| formula | space group | system | functional | result |
|---|---|---|---|---|
| tetragonal BaNi2As2 | - | (001) slab, slab: large | RPBE | adsorption energy of F by RPBE -2.041 eV |
| monoclinic V6O13 | C2/m, #12 | (001) slab | r²SCAN+U+rVV10 | surface energy 0.61 J/m² |